DFT results

When the MoCl5* + SiCl3* → MoCl4* + SiCl4* step on the (110) surface of Mo5Si3 with Si termination is calculated with RPBE//rev-vdW-DF2 (remark: this method puts whole depositions too far uphill; a bond is so stretched that an adsorbate may be little more than its pieces), the ΔE_rxn (species adsorbed separately) is -0.30 eV. When the decomposition of surface-bound HCOOH to surface-bound COOH and H on Rh(211) with 9.4 coadsorbed CO per nm² (1.07 nm² of surface per periodic cell) is calculated with optB88-vdW//rev-vdW-DF2 (remark: not checked against measurements; the layer rearranges into a higher form than its reference, and a lower one may exist), the ΔE_rxn (species adsorbed separately) is 0.31 eV. We ran r²SCAN on r²SCAN+rVV10 geometries on the reaction Si-O + HCl → Si-Cl + H-O of one molecule with one Si-O bond in Si30B8O72 model of borosilicate glass with four B for every 15 Si (cleavage of one 1.62 Å bond chosen for a low-lying transition state, between an attacked Si bonded to 4 O and a leaving O bonded to 1 B and 1 Si with a bond angle of 136°) (remark: the same calculation in r2SCAN+rVV10 missed its lab check on reaction energies; the glass is a bond-switching model) and found that its energy change on reaction, starting from the free gas and the gas-free glass (negative when favoured) is 0.30 eV. When the reaction Sn-O-H* + SiMe3(NMe2) → Sn-O-SiMe3* + HNMe2 (next cycle's ligand exchange; following O-H* + SnCl4 → O-SnCl3* + HCl and then O-SnCl3* + H2O → O-SnCl2(OH)* + HCl and then O-SnCl2(OH)* + H2O → O-SnCl(OH)2* + HCl and then O-SnCl(OH)2* + H2O → O-Sn(OH)3* + HCl; the grafted Sn is bonded to one O and one OH of the surface) on (101) face of α-cristobalite (SiO2) bearing 4.9 single silanols (≡Si–OH) per square nanometre (calculated in a cell of 1.63 square nanometers) is calculated with rev-vdW-DF2//r²SCAN+rVV10 (remark: not checked against measurements; the reference surface relaxed to a lower form; the starting fragment isn't quite the equation's), the ΔE_rxn (separated reactants → separated products) is -0.79 eV, the net energy change for adsorption plus surface reaction, starting from separated reactants and excluding product desorption is -1.08 eV and the volatile by-product desorption energy is 0.29 eV.